r²SCAN on HSE06 geometries predicts that In on Hf's site in HfO2 (Pca21) (charge +1, spin 1, about C1 symmetry, nucleus: O with 3 Hf at 2.04 to 2.25 Å, 2.42 Å from the atom with the most spin) (remark: a lower, rearranged state exists; the electron may be partly the host's own) has a quadrupole coupling eQVzz/h of ¹⁷O of -3.68 MHz and a net spin on the atom (in its Voronoi cell) of 0.232 electrons.
HSE gives Ge on Zr's site next to Sr on Zr's site in monoclinic ZrO2 (P21/c) (charge -1, spin 1/2, about C1 symmetry, nucleus: O with 3 Zr at 2.05 to 2.18 Å, 2.72 Å from the atom with the most spin) (remark: this charge is never the stable one; the sign means little, as η is near 1) a quadrupole coupling eQVzz/h of ¹⁷O of -0.68 MHz and a field-gradient asymmetry η of 0.98.
r²SCAN on HSE06 geometries predicts that lanthanum incorporated on the aluminum sublattice next to magnesium incorporated on the aluminum sublattice in sapphire (aluminum oxide) (charge 0, spin 1/2, about C1 symmetry, nucleus: O with 2 Al at 1.87 to 1.92 Å, 1 Mg at 2.00 Å, 1 O at 2.12 Å and 1 La at 2.18 Å, 2.12 Å from the atom with the most spin) has a quadrupole coupling eQVzz/h of ¹⁷O of -6.02 MHz and a net spin on the atom (in its Voronoi cell) of 0.383 electrons.